Simulation summary

1. Cu3Nb2O8 (P-1, #2): GGA-PBEsol (remark: not the ground state) bulk modulus 111 GPa
2. Ta2Pt4Ni3 (C2/m): EAM (force field) bulk modulus 206 GPa